With r2SCAN ΔSCF on r2SCAN+rVV10 geometries, we obtain for a surface Al atom (bonded to 3 O, and to Cl of the adsorbate; 0.3 Å above the adsorbate-free surface's top heavy atom) beside reacted GeCl4 (split into Cl3Ge (on Al and O) and Cl (on Al)) on bare alpha-Al2O3 (0001) (adsorbed at an areal density of 0.73/nm²) (remark: its lab check passed, but had no case like this; its calibration, in a metal, may not carry over; other products may be lower) an Al 2p3/2 binding energy (referenced to the vacuum level of the adsorbate-free surface, calibrated to one measured line) of 78.88 eV.